{"formula": "PdCr2Te4", "sg": "I41/amd", "case": "neutral Te-on-Cr antisite, 28-atom cell", "xc": "r2SCAN", "electronic DOS in a window of about ±0.4 eV centered on the Fermi energy [states/eV per atom]": 0.473, "spin polarization near the Fermi level [%]": 4.12, "cell spin magnetic moment [Bohr magnetons]": 18.79, "maximum spin magnetic moment on a single atom [Bohr magnetons]": 3.181}
{"formula": "Mg4 Ni1 Zn1", "sg": "Fmmm, No. 69", "case": "substitutional Ga impurity at the Zn site, 1 out of 4", "xc": "PBEsol", "substitution energy E_sub [eV]": -0.27}
{"formula": "As2 B1 In3 Sb2(010)", "sg": "Cm, No. 8", "case": "t_film = 4.2 Å", "xc": "r2SCAN+D4", "remark": "doubtful: it includes the strain energy of another functional's geometry", "surface energy σ [J m-2]": 0.48}
{"formula": "Ag2 Al8 Cu2 Ni3 Pt1", "sg": "Fmm2, No. 42", "xc": "EAM (force field)", "average volume per atom [A^3/atom]": 14.9}
{"formula": "Mo1 Nb6 Ru1(100)", "sg": "I4/mmm, No. 139", "case": "t_film = 11.3 Å", "xc": "vdW-DF3-opt1", "remark": "doubtful: it includes the strain energy of another functional's geometry", "surface energy σ [J m-2]": 2.70}
{"formula": "Al1 Ga4 Sb3 Se3", "sg": "Pmm2, No. 25", "xc": "HSE06", "remark": "doubtful: it includes the strain energy of another functional's geometry", "ΔE_mix vs. Pmm2 Al₅Sb₃Se₃ and Pmm2 Ga₅Sb₃Se₃ [meV atom⁻¹]": 23.80}
{"formula": "Ga1 Ni2 V1", "sg": "Fm3̄m, No. 225", "case": "substitutional Mo impurity at the vanadium site, 1 out of 8", "xc": "r2SCAN", "substitution energy E_sub [eV]": 0.92}
{"formula": "As1 Ga4 N3(010)", "sg": "Cm, No. 8", "case": "t_film = 5.0 Å", "xc": "HSEsol", "calculated band gap Eg [eV]": 1.79}
{"formula": "Ga1 In2 Te3", "sg": "I4/mmm, No. 139", "xc": "MACE-MPA-0 (machine-learned potential)", "elastic modulus C44 [GPa]": 13.87, "Poisson's ratio νH in the Hill approximation": 0.308, "isotropic aggregate VP [km s⁻¹]": 3.127, "vt (polycrystal) [km s⁻¹]": 1.648, "Debye temperature from elastic constants [K]": 177.9}
{"formula": "B1 C1 La6 Mg4", "sg": "C2/m, No. 12", "xc": "PBEsol", "mean bond length at the C site for 6-fold coordination [Å]": 2.572, "mean bond length at the B site for 6-fold coordination [Å]": 2.694}
{"formula": "Nb1 Pt2 Si6 W2", "sg": "Cm, No. 8", "xc": "r2SCAN+SOC", "electronic DOS in a window of about ±0.4 eV centered on the Fermi energy [states/eV per atom]": 0.413}
{"formula": "ScZr5Zn4", "sg": "P4/mmm", "xc": "PET-MAD-S 1.6 (machine-learned potential)", "remark": "doubtful: it relaxed to a cell whose proportions differ from the given one's by over 8%", "elastic modulus C44 [GPa]": 51.82, "Poisson's ratio νH in the Hill approximation": 0.369, "isotropic aggregate VP [km s⁻¹]": 4.449, "vt (polycrystal) [km s⁻¹]": 2.025, "Debye temperature from elastic constants [K]": 252.4}
{"formula": "Zr6C2O", "sg": "Pnnm", "xc": "PBEsol", "formation energy [eV per atom]": -1.06}
{"formula": "Au1 Mg3 Pt2", "sg": "P4/mmm, No. 123", "case": "neutral vacant Pt site, 54-atom supercell", "xc": "r2SCAN", "average outward relaxation of the first-neighbor shell around the defect [Å]": -0.018, "maximum host-atom displacement [Å]": 0.065}
{"formula": "Ge3 Se1 Sn1 Te3", "sg": "Pm, No. 6", "case": "substitutional In impurity at the Sn site, 1 out of 4", "xc": "HSE06", "calculated largest eigenvalue gap in the neighborhood of the Fermi level [eV]": 0.201, "calculated occupied-unoccupied gap [eV]": 0.000}
{"formula": "Ga3AlSe3S", "sg": "P63mc", "case": "Si substituting for Al, 1 in 6", "xc": "HSE06+D3(BJ)", "calculated largest eigenvalue gap in the neighborhood of the Fermi level [eV]": 1.586, "calculated occupied-unoccupied gap [eV]": 0.000}